DFT results

Q: What does r2SCAN give for La2ScInO6 in P21/c?
A: The rms displacement at 298 K (La, a) is 0.074 Å, the rms displacement at 298 K (La, b) is 0.073 Å, the rms displacement at 298 K (La, c) is 0.075 Å, the rms displacement at 298 K (Sc, a) is 0.064 Å, the rms displacement at 298 K (Sc, b) is 0.064 Å and the rms displacement at 298 K (Sc, c) is 0.064 Å.

Q: What does r2SCAN+rVV10 give for tetragonal Br4S9V4 in #129?
A: The rms displacement at 298 K (V, c) is 0.123 Å, the rms displacement at 298 K (V, perpendicular to c) is 0.107 Å, the rms displacement at 298 K (S, c) is 0.147 Å, the rms displacement at 298 K (S, perpendicular to c) is 0.130 Å, the rms displacement at 298 K (Br, c) is 0.126 Å and the rms displacement at 298 K (Br, perpendicular to c) is 0.136 Å.

Task: estimate the r2SCAN result for orthorhombic O5Sc2Ti in #36.
Answer: rms displacement at 298 K (Sc, a) 0.063 Å, rms displacement at 298 K (Sc, b) 0.064 Å, rms displacement at 298 K (Sc, c) 0.064 Å, rms displacement at 298 K (Ti, a) 0.069 Å, rms displacement at 298 K (Ti, b) 0.059 Å and rms displacement at 298 K (Ti, c) 0.063 Å

Q: What does r2SCAN give for orthorhombic B4Mn in #58?
A: The rms displacement at 298 K (Mn, a) is 0.043 Å, the rms displacement at 298 K (Mn, b) is 0.038 Å, the rms displacement at 298 K (Mn, c) is 0.047 Å, the rms displacement at 298 K (B, a) is 0.062 Å, the rms displacement at 298 K (B, b) is 0.055 Å and the rms displacement at 298 K (B, c) is 0.059 Å.

Q: What does r2SCAN+rVV10 give for triclinic Cs2LiNbS4 in #2?
A: The rms displacement at 298 K (Nb, a) is 0.116 Å, the rms displacement at 298 K (Nb, b) is 0.129 Å, the rms displacement at 298 K (Nb, c) is 0.118 Å, the rms displacement at 298 K (S, a) is 0.156 Å, the rms displacement at 298 K (S, b) is 0.167 Å and the rms displacement at 298 K (S, c) is 0.153 Å.

Q: What does r2SCAN give for Sr2ScSbO6 in P21/c?
A: The rms displacement at 298 K (Sb, a) is 0.050 Å, the rms displacement at 298 K (Sb, b) is 0.050 Å, the rms displacement at 298 K (Sb, c) is 0.049 Å, the rms displacement at 298 K (O, a) is 0.085 Å, the rms displacement at 298 K (O, b) is 0.091 Å and the rms displacement at 298 K (O, c) is 0.087 Å.

Task: estimate the r2SCAN+U result for orthorhombic Cs2FeO4 in #62.
Answer: rms displacement at 298 K (O, a) 0.163 Å, rms displacement at 298 K (O, b) 0.165 Å and rms displacement at 298 K (O, c) 0.166 Å

Q: What does r2SCAN+rVV10 give for SbSe2 in C2/m?
A: The rms displacement at 298 K (Sb, a) is 0.141 Å, the rms displacement at 298 K (Sb, b) is 0.141 Å, the rms displacement at 298 K (Sb, c) is 0.143 Å, the rms displacement at 298 K (Se, a) is 0.124 Å, the rms displacement at 298 K (Se, b) is 0.124 Å and the rms displacement at 298 K (Se, c) is 0.130 Å.

Task: estimate the r2SCAN+rVV10 result for monoclinic AgLaSe2 in #14.
Answer: rms displacement at 298 K (Se, a) 0.107 Å, rms displacement at 298 K (Se, b) 0.099 Å and rms displacement at 298 K (Se, c) 0.098 Å

Task: estimate the r2SCAN result for Ca2ScTaO6 in P21/m.
Answer: rms displacement at 298 K (Ta, a) 0.056 Å, rms displacement at 298 K (Ta, b) 0.059 Å, rms displacement at 298 K (Ta, c) 0.052 Å, rms displacement at 298 K (O, a) 0.080 Å, rms displacement at 298 K (O, b) 0.083 Å and rms displacement at 298 K (O, c) 0.080 Å

Q: What does r2SCAN+rVV10 give for orthorhombic CaCdP2Sr in #36?
A: The rms displacement at 298 K (Cd, a) is 0.088 Å, the rms displacement at 298 K (Cd, b) is 0.098 Å, the rms displacement at 298 K (Cd, c) is 0.109 Å, the rms displacement at 298 K (P, a) is 0.083 Å, the rms displacement at 298 K (P, b) is 0.089 Å and the rms displacement at 298 K (P, c) is 0.107 Å.

Q: What does r2SCAN+rVV10 give for orthorhombic AlCrS3 in #36?
A: The rms displacement at 298 K (S, a) is 0.082 Å, the rms displacement at 298 K (S, b) is 0.095 Å and the rms displacement at 298 K (S, c) is 0.087 Å.

Task: estimate the r2SCAN result for LaP5O14 in P21/c.
Answer: rms displacement at 298 K (O, a) 0.120 Å, rms displacement at 298 K (O, b) 0.120 Å and rms displacement at 298 K (O, c) 0.121 Å

Task: estimate the r2SCAN+rVV10 result for tetragonal Ba4BiOSb in #107.
Answer: rms displacement at 298 K (Ba, c) 0.121 Å, rms displacement at 298 K (Ba, perpendicular to c) 0.119 Å, rms displacement at 298 K (Bi, c) 0.104 Å, rms displacement at 298 K (Bi, perpendicular to c) 0.117 Å, rms displacement at 298 K (Sb, c) 0.102 Å and rms displacement at 298 K (Sb, perpendicular to c) 0.109 Å

Task: estimate the r2SCAN result for tetragonal Hf2PdRuSb2 in #122.
Answer: rms displacement at 298 K (Sb, c) 0.065 Å and rms displacement at 298 K (Sb, perpendicular to c) 0.065 Å

Task: estimate the r2SCAN result for monoclinic CuO6PtTe in #15.
Answer: rms displacement at 298 K (Te, a) 0.054 Å, rms displacement at 298 K (Te, b) 0.056 Å, rms displacement at 298 K (Te, c) 0.070 Å, rms displacement at 298 K (O, a) 0.076 Å, rms displacement at 298 K (O, b) 0.076 Å and rms displacement at 298 K (O, c) 0.084 Å

Task: estimate the r2SCAN result for Sm2MgIrO6 in P21/c.
Answer: rms displacement at 298 K (Ir, a) 0.052 Å, rms displacement at 298 K (Ir, b) 0.050 Å, rms displacement at 298 K (Ir, c) 0.051 Å, rms displacement at 298 K (O, a) 0.078 Å, rms displacement at 298 K (O, b) 0.076 Å and rms displacement at 298 K (O, c) 0.078 Å

Task: estimate the r2SCAN+rVV10 result for patronite S4V.
Answer: rms displacement at 298 K (V, a) 0.105 Å, rms displacement at 298 K (V, b) 0.119 Å, rms displacement at 298 K (V, c) 0.113 Å, rms displacement at 298 K (S, a) 0.123 Å, rms displacement at 298 K (S, b) 0.140 Å and rms displacement at 298 K (S, c) 0.133 Å

Task: estimate the r2SCAN+rVV10 result for orthorhombic Ga2Se2SrTe2 in #66.
Answer: rms displacement at 298 K (Sr, a) 0.146 Å, rms displacement at 298 K (Sr, b) 0.108 Å, rms displacement at 298 K (Sr, c) 0.134 Å, rms displacement at 298 K (Ga, a) 0.092 Å, rms displacement at 298 K (Ga, b) 0.123 Å and rms displacement at 298 K (Ga, c) 0.119 Å

Task: estimate the r2SCAN+U result for monoclinic Co2Cs3F9 in #15.
Answer: rms displacement at 298 K (Cs, a) 0.161 Å, rms displacement at 298 K (Cs, b) 0.138 Å, rms displacement at 298 K (Cs, c) 0.150 Å, rms displacement at 298 K (Co, a) 0.127 Å, rms displacement at 298 K (Co, b) 0.116 Å and rms displacement at 298 K (Co, c) 0.125 Å

Task: estimate the r2SCAN+rVV10 result for orthorhombic As6Sn2Sr5 in #55.
Answer: rms displacement at 298 K (As, a) 0.098 Å, rms displacement at 298 K (As, b) 0.102 Å and rms displacement at 298 K (As, c) 0.098 Å

Q: What does r2SCAN+U give for monoclinic Ca2NbO6W in #14?
A: The rms displacement at 298 K (W, a) is 0.053 Å, the rms displacement at 298 K (W, b) is 0.051 Å, the rms displacement at 298 K (W, c) is 0.054 Å, the rms displacement at 298 K (O, a) is 0.082 Å, the rms displacement at 298 K (O, b) is 0.082 Å and the rms displacement at 298 K (O, c) is 0.084 Å.

Q: What does r2SCAN give for monoclinic ErFNaO4P in #12?
A: The rms displacement at 298 K (Na, a) is 0.174 Å, the rms displacement at 298 K (Na, b) is 0.106 Å, the rms displacement at 298 K (Na, c) is 0.130 Å, the rms displacement at 298 K (Er, a) is 0.063 Å, the rms displacement at 298 K (Er, b) is 0.061 Å and the rms displacement at 298 K (Er, c) is 0.064 Å.

Q: What does r2SCAN+U give for Li2MnSiO4 in Pc?
A: The rms displacement at 298 K (Li, a) is 0.108 Å, the rms displacement at 298 K (Li, b) is 0.106 Å, the rms displacement at 298 K (Li, c) is 0.105 Å, the rms displacement at 298 K (Mn, a) is 0.093 Å, the rms displacement at 298 K (Mn, b) is 0.082 Å and the rms displacement at 298 K (Mn, c) is 0.091 Å.

Task: estimate the r2SCAN result for rhombohedral O12UY6 in #148.
Answer: rms displacement at 298 K (Y, c) 0.065 Å, rms displacement at 298 K (Y, perpendicular to c) 0.068 Å, rms displacement at 298 K (U, c) 0.055 Å, rms displacement at 298 K (U, perpendicular to c) 0.054 Å, rms displacement at 298 K (O, c) 0.079 Å and rms displacement at 298 K (O, perpendicular to c) 0.085 Å

Task: estimate the r2SCAN result for hexagonal AlCOSc in #186.
Answer: rms displacement at 298 K (Sc, c) 0.067 Å, rms displacement at 298 K (Sc, perpendicular to c) 0.058 Å, rms displacement at 298 K (Al, c) 0.053 Å, rms displacement at 298 K (Al, perpendicular to c) 0.061 Å, rms displacement at 298 K (C, c) 0.066 Å and rms displacement at 298 K (C, perpendicular to c) 0.059 Å

Q: What does r2SCAN give for tetragonal Ge3Ta5 in #140?
A: The rms displacement at 298 K (Ta, c) is 0.064 Å, the rms displacement at 298 K (Ta, perpendicular to c) is 0.056 Å, the rms displacement at 298 K (Ge, c) is 0.077 Å and the rms displacement at 298 K (Ge, perpendicular to c) is 0.060 Å.

Task: estimate the r2SCAN result for SrCr2P2 in I4/mmm.
Answer: rms displacement at 298 K (Sr, c) 0.096 Å, rms displacement at 298 K (Sr, perpendicular to c) 0.098 Å, rms displacement at 298 K (Cr, c) 0.088 Å, rms displacement at 298 K (Cr, perpendicular to c) 0.081 Å, rms displacement at 298 K (P, c) 0.095 Å and rms displacement at 298 K (P, perpendicular to c) 0.084 Å

Q: What does r2SCAN+rVV10 give for trigonal Br2Mg in #164?
A: The rms displacement at 298 K (Mg, c) is 0.154 Å, the rms displacement at 298 K (Mg, perpendicular to c) is 0.116 Å, the rms displacement at 298 K (Br, c) is 0.131 Å and the rms displacement at 298 K (Br, perpendicular to c) is 0.119 Å.

Task: estimate the r2SCAN result for SmOF in Pnma.
Answer: rms displacement at 298 K (F, a) 0.111 Å, rms displacement at 298 K (F, b) 0.125 Å and rms displacement at 298 K (F, c) 0.106 Å

Q: What does r2SCAN give for Zn2HfO4 in C2/m?
A: The rms displacement at 298 K (Zn, a) is 0.087 Å, the rms displacement at 298 K (Zn, b) is 0.080 Å, the rms displacement at 298 K (Zn, c) is 0.083 Å, the rms displacement at 298 K (Hf, a) is 0.075 Å, the rms displacement at 298 K (Hf, b) is 0.059 Å and the rms displacement at 298 K (Hf, c) is 0.070 Å.

Q: What does r2SCAN give for Ca2AgCuF8 in P-1?
A: The rms displacement at 298 K (Cu, a) is 0.113 Å, the rms displacement at 298 K (Cu, b) is 0.098 Å, the rms displacement at 298 K (Cu, c) is 0.106 Å, the rms displacement at 298 K (F, a) is 0.117 Å, the rms displacement at 298 K (F, b) is 0.115 Å and the rms displacement at 298 K (F, c) is 0.116 Å.